DFT results

transition-state theory on rev-vdW-DF2//r2SCAN+rVV10 gives the etch step (*O)SiF3 + HCl(g) → *OH + SiClF3(g) (HCl breaking the last Si-O back bond; once the site has reacted with 3 HF) on bare siloxane-reconstructed α-quartz SiO$_2$(0001) (simulation box with 1.44 nm² in-plane area) (remark: r2SCAN+rVV10 missed its lab check on barriers) a log₁₀ of the barrier-crossing rate (s⁻¹ per free site) from the gas phase at 25 °C and 1 Torr of -15.3, a log₁₀ of the barrier-crossing rate (s⁻¹ per free site) from the gas phase at 250 °C and 1 Torr of -7.9, a log₁₀ of the barrier-crossing rate (s⁻¹ per free site) from the gas phase at 600 °C and 1 Torr of -3.8, a log10 of the forward rate constant (s⁻¹) at 25 °C, starting from the adsorbed reactant of -9.5 and a log10 of the forward rate constant (s⁻¹) at 250 °C, starting from the adsorbed reactant of -0.8.

transition-state theory on r2SCAN+rVV10 predicts that the etch step (*Ge)2Ge(OH)2 + H2O(g) → (*Ge)Ge(OH)3 + *GeH (H2O breaking the Ge-Ge back bond; once the site has reacted with 1 H2O) on (100) germanium with a 2×1 dimer reconstruction and every dimer atom singly H-terminated (simulation box with 1.28 nm² in-plane area) (remark: this method missed its lab check on barriers) has a log₁₀ of the barrier-crossing rate (s⁻¹ per free site) from the gas phase at 25 °C and 1 Torr of -13.9, a log₁₀ of the barrier-crossing rate (s⁻¹ per free site) from the gas phase at 250 °C and 1 Torr of -6.8, a log₁₀ of the barrier-crossing rate (s⁻¹ per free site) from the gas phase at 600 °C and 1 Torr of -2.8, a log10 of the forward rate constant (s⁻¹) at 25 °C, starting from the adsorbed reactant of -11.0, a log10 of the forward rate constant (s⁻¹) at 250 °C, starting from the adsorbed reactant of -0.6 and a log10 of the forward rate constant (s⁻¹) at 600 °C, starting from the adsorbed reactant of 4.9.